With GW (G0W0 from HSE06), we obtain for H replacing O (H_O) (site 3 of 4) in Al2CaO4 [#11] (6.25% H-doped) (remark: doubtful) a theoretical energy gap between occupied and unoccupied states of 2.435 eV.
Calculations on S substituting for O (next to 4 V) in V2Si2O7 [Fd-3m] (1 in 28) with SOGGA11 yield a theoretical energy gap between occupied and unoccupied states of 0.121 eV.
Calculations on a neutral Sb monovacancy (V_Sb) (site 5 of 7) in Al6AsIn2Sb7 [#156] (simulation box of 48 atoms) with r2SCAN+D3(BJ)-ATM yield a theoretical energy gap between occupied and unoccupied states of 0.000 eV.
Calculations on a neutral Sb vacancy (site 1 of 3) in In7P4Sb3 [P1] (28-atom cell) with N12 yield a theoretical energy gap between occupied and unoccupied states of 0.000 eV.
Calculations on HgZn2O3 [Fdd2] with PBEsol0 yield a theoretical energy gap between occupied and unoccupied states of 1.440 eV.
With optPBE-vdW, we obtain for Bi2CdLi2Mg [#115] a theoretical energy gap between occupied and unoccupied states of 0.000 eV.
Calculations on a neutral I monovacancy (V_I) in ClCu4I3 [#215] (simulation box of 32 atoms) with LDA yield a theoretical energy gap between occupied and unoccupied states of 0.000 eV.
Calculations on Au replacing Sb (Au_Sb) (3-fold site) in AsS2Sb2 [#12] (substitution level 1/12) with HSE12s yield a theoretical energy gap between occupied and unoccupied states of 0.276 eV.
Calculations on a neutral In vacancy (site 1 of 8) in In8P4As3Sb [P3m1] (48-atom cell) with HSE06 yield a theoretical energy gap between occupied and unoccupied states of 0.000 eV.
Calculations on a neutral As vacancy in KCaAs [P4/nmm] (24-atom cell) with DD-r2SCANH yield a theoretical energy gap between occupied and unoccupied states of 0.865 eV, a net spin magnetization integrated over the cell of 1 μ_B and a maximum local spin moment of 0.032 μ_B.
Calculations on Al replacing Sn (Al_Sn) (next to 5 Se and 1 Te) in Se3Sn2Te [#6] (substitution level 1/8) with r2SCAN+rVV10 yield a theoretical energy gap between occupied and unoccupied states of 0.000 eV.
Calculations on Pt replacing Pb (Pt_Pb) in rock salt PbSe [#225] (6.25% Pt-doped) with DD-RSH-CAM (remark: doubtful: the moment doesn't fit the electron count, so bands are partly filled on this k-mesh) yield a theoretical energy gap between occupied and unoccupied states of 0.000 eV, a net spin magnetization integrated over the cell of 1 μ_B and a maximum local spin moment of 0.368 μ_B.
Calculations on La replacing Sr (La_Sr) in Bi4Mg5Sr [#164] (substitution level 1/4) with HSE06 yield a theoretical energy gap between occupied and unoccupied states of 0.000 eV.
Calculations on Ni replacing Al (Ni_Al) in calcium titanate-type Al2MgO4 (substitution level 1/20) with r2SCAN yield a theoretical energy gap between occupied and unoccupied states of 1.021 eV.
Calculations on Al substituting for Ge (next to 1 S and 2 Se) in Ge7S3SeTe3 [P1] (1 in 14) with PBEsol yield a theoretical energy gap between occupied and unoccupied states of 0.000 eV.
With vdW-DF3-opt1, we obtain for Al replacing Zn (Al_Zn) in Hg2Se3TeZn2 [#115] (substitution level 1/8) a theoretical energy gap between occupied and unoccupied states of 0.000 eV.
With DD-RSH-CAM, we obtain for a neutral native P interstitial (P_i) in CsO8P2Ta [#12] (simulation box of 48 atoms) a theoretical energy gap between occupied and unoccupied states of 3.960 eV, a net spin magnetization integrated over the cell of 1 μ_B and a maximum local spin moment of 0.250 μ_B.
Calculations on Ag replacing Pb (Ag_Pb) (site 2 of 3) in O5Pb3Ti [#4] (8.33% Ag-doped) with DD-r2SCANH yield a theoretical energy gap between occupied and unoccupied states of 2.136 eV, a net spin magnetization integrated over the cell of 1 μ_B and a maximum local spin moment of 0.501 μ_B.
With HISS, we obtain for Ir replacing Nb (Ir_Nb) in fergusonite GdNbO4 (substitution level 1/4) a theoretical energy gap between occupied and unoccupied states of 2.434 eV, a net spin magnetization integrated over the cell of 30 μ_B and a maximum local spin moment of 6.940 μ_B.
Calculations on a neutral Sn-on-Bi antisite defect (Sn_Bi) in BiSbSe5Sn2 [#8] (simulation box of 36 atoms) with r2SCAN+D3(BJ) yield a theoretical energy gap between occupied and unoccupied states of 0.000 eV.
With AM05, we obtain for HgZn2S2Te [P3m1] a theoretical energy gap between occupied and unoccupied states of 0.000 eV.
With DD-RSH-CAM, we obtain for Ni replacing Nb (Ni_Nb) in fergusonite NbO4Y (substitution level 1/4) a theoretical energy gap between occupied and unoccupied states of 1.382 eV, a net spin magnetization integrated over the cell of 1 μ_B and a maximum local spin moment of 1.131 μ_B.
With HSE06, we obtain for a neutral Se monovacancy (V_Se) (next to 4 Hg) in Cd3Hg3S4Se2 [#156] (simulation box of 36 atoms) a theoretical energy gap between occupied and unoccupied states of 1.402 eV.
Calculations on Cu substituting for Sn in SnS2 [Fd-3m] (25% Cu) with r2SCAN yield a theoretical energy gap between occupied and unoccupied states of 0.000 eV.
Calculations on P replacing Te (P_Te) (site 7 of 8) in Hg10SSeTe8 [#1] (substitution level 1/16) with r2SCAN+D4 yield a theoretical energy gap between occupied and unoccupied states of 0.000 eV.
Calculations on Al replacing Hg (Al_Hg) (site 2 of 2) in CdHg4Te5 [#8] (substitution level 1/12) with optB86b-vdW yield a theoretical energy gap between occupied and unoccupied states of 0.000 eV.
With PBEsol, we obtain for P substituting for Se in CdZnSeTe [R3m] (14.3% P) a theoretical energy gap between occupied and unoccupied states of 0.000 eV.
With LDA, we obtain for Cd3O2S [#9] a theoretical energy gap between occupied and unoccupied states of 0.071 eV.
Calculations on a neutral Al vacancy (next to 4 P) in GaAl3P3Sb [P3m1] (32-atom cell) with HSE06 yield a theoretical energy gap between occupied and unoccupied states of 0.000 eV.
Calculations on AuF5Mg [#2] with HSE06 yield a theoretical energy gap between occupied and unoccupied states of 4.380 eV.
Calculations on S replacing As (S_As) (site 4 of 5) in As5GaIn7Sb3 [#6] (substitution level 1/10) with HSE06 yield a theoretical energy gap between occupied and unoccupied states of 0.000 eV.
With HSE06, we obtain for a neutral Ge monovacancy (V_Ge) in Ba9Ge4O [#12] (simulation box of 28 atoms) a theoretical energy gap between occupied and unoccupied states of 0.000 eV.